[r²SCAN+rVV10] GdFrS₄ (space group P4/nbm): nearest-neighbour spacing d(S–S) = 2.10 Å, NN Gd–S separation = 2.87 Å, NN Fr–S separation = 3.63 Å
[r²SCAN+rVV10] AuIBr (space group P1̄): NN Au–Br separation = 2.57 Å, NN Au–I separation = 2.66 Å
[r²SCAN] ZnAu₂La₅ (space group I4/mcm): nearest-neighbour spacing d(Au–Au) = 3.16 Å, NN La–Au separation = 3.16 Å, NN La–Zn separation = 3.25 Å
[r²SCAN+U] FeMn₃Li₄O₈ (space group R3̄m): NN Mn–O separation = 1.97 Å, NN Fe–O separation = 2.04 Å, NN Li–O separation = 2.04 Å
[r²SCAN+rVV10] Ba6BiSb2As (space group P21/c): NN Ba–As separation = 3.19 Å, NN Ba–Bi separation = 3.40 Å, NN Ba–Sb separation = 3.45 Å
[r²SCAN+rVV10] GdRb₃Br₆ (space group C2): NN Gd–Br separation = 2.83 Å, NN Rb–Br separation = 3.37 Å
[r²SCAN] La2Ni4Ga3Ge (space group P-4m2): NN Ni–Ga separation = 2.41 Å, NN Ni–Ge separation = 2.44 Å, NN La–Ni separation = 3.19 Å
[r²SCAN+rVV10] AcLi₂RbBr₆ (space group R3̄): NN Li–Br separation = 2.73 Å, NN Ac–Br separation = 3.03 Å, NN Rb–Br separation = 3.40 Å
[r²SCAN+rVV10] Li2Tl3InI6 (space group C2/m): NN Li–I separation = 2.92 Å, NN Tl–I separation = 3.33 Å, NN In–I separation = 3.35 Å
[r²SCAN] AuNi₂Ca₂ (space group Immm): nearest-neighbour spacing d(Ni–Ni) = 2.37 Å, NN Ni–Au separation = 2.59 Å, NN Ca–Ni separation = 2.92 Å
[r²SCAN+U] Li₂Cr₂H₃P₄O₁₆ (space group P1): NN H–O separation = 0.98 Å, NN P–O separation = 1.51 Å, NN Cr–O separation = 1.90 Å, NN Li–O separation = 1.91 Å
[r²SCAN+rVV10] Eu₄OBr₆ (space group P6₃mc): NN Eu–O separation = 2.34 Å, NN Eu–Br separation = 3.06 Å
[r²SCAN] C15 Zn₂Mg: nearest-neighbour spacing d(Zn–Zn) = 2.57 Å, NN Mg–Zn separation = 3.02 Å
[r²SCAN] TiSb(PO4)3 (space group R3c): NN P–O separation = 1.51 Å, NN Ti–O separation = 1.91 Å, NN Sb–O separation = 1.94 Å
[r²SCAN+rVV10] La₂NaS₃ (space group Immm): NN La–S separation = 2.90 Å, NN Na–S separation = 2.91 Å
[r²SCAN+rVV10] C₂₀H₁₈N₄O₁₂S₂ (space group P1̄): NN H–O separation = 0.99 Å, NN H–N separation = 1.03 Å, NN C–H separation = 1.07 Å, NN C–O separation = 1.24 Å, NN C–N separation = 1.34 Å, nearest-neighbour spacing d(C–C) = 1.37 Å